Calculated properties

When the etch step (*Si)2SiCl2 + Cl(g) → (*Si)SiCl3 + *Si• (Cl• breaking the Si-Si back bond; once the site has reacted with 1 HCl) on Si(111) with every top Si atom bearing a single H (1.15 nm^2 surface supercell) is calculated with r²SCAN+rVV10 (remark: the path was followed in a higher electronic state), the bond length of the newly formed Si–Cl bond in the product state is 2.06 Å.